Q: What does r²SCAN give for Pt2PdNi4 (R3m) (no spin) (remark: doubtful: it includes the strain energy of another functional's geometry)?
A: The total energy minus that of the run with ferromagnetic starting moments is 169.2 meV per Ni atom.

Task: estimate the SCAN+rVV10 result for tetragonal Ni$_3$Pt (I4/mmm) (AFM, alternating (100) planes) (remark: doubtful: it includes the strain energy of another functional's geometry).
Answer: total energy minus that of the run with ferromagnetic starting moments 89.90 meV per Ni atom